Computed values

Q: What does r²SCAN give for Pt in R-3m, no. 166?
A: The absorption cross section per unit volume of a small sphere in water from 400 to 700 nm is 12 μm²/μm³ and the absorption cross section per unit volume of a small sphere in water from 700 to 1350 nm is 1.8 μm²/μm³.

Q: What does r²SCAN give for Sn2Hf in Fddd, no. 70?
A: The Drude plasma energy ħΩ_p is 5.19 eV, the root-mean-square Fermi velocity is 8.27 ×10⁵ m/s, the figure of merit ρ_0λ is 16.1 ×10⁻¹⁶ Ω m², the minimum plasma frequency is 5.02 eV, the maximum plasma frequency is 5.38 eV and the electrical resistivity times electron mean free path (ρ·λ) for transport along the best axis is 14.4 ×10⁻¹⁶ Ω m².

Task: estimate the r2SCAN + spin-orbit coupling result for CuC3H6S3I in P-1, no. 2.
Answer: SOC-induced valence-band spin splitting 0.00 meV, valence-band spin-splitting coefficient α 0.00 eV Å, energy separation of the spin-split conduction bands 0.00 meV and conduction-band spin-splitting coefficient α 0.00 eV Å

Task: estimate the r²SCAN result for Au4PdMg5 in P4/mmm, no. 123.
Answer: interband imaginary permittivity ε″ at 0.5 eV 55, interband imaginary permittivity ε″ at 0.75 eV 27, interband imaginary permittivity ε″ at 1 eV 25, interband imaginary permittivity ε″ at 1.25 eV 34, interband imaginary permittivity ε″ at 1.5 eV 22 and interband imaginary permittivity ε″ at 2 eV 9.3

Task: estimate the r²SCAN result for Chevrel-phase Mo6BaSe8.
Answer: absorption cross section per unit volume of a small sphere in water from 400 to 700 nm 5.6 μm²/μm³ and absorption cross section per unit volume of a small sphere in water from 700 to 1350 nm 2.2 μm²/μm³

Q: What does r2SCAN+U give for V6Mg2Cu4O21 in P1, no. 1?
A: The first-neighbor distance r(V–O) is 1.64 Å, the first-neighbor distance r(Cu–O) is 1.92 Å and the first-neighbor distance r(Mg–O) is 1.99 Å.

Q: What does r2SCAN+rVV10 give for In2Ba2As2P in C2/m, no. 12?
A: The V/N is 30.6 Å3/atom.

Task: estimate the r2SCAN+rVV10 result for K6MnTe4 in P63mc.
Answer: compression modulus 17 GPa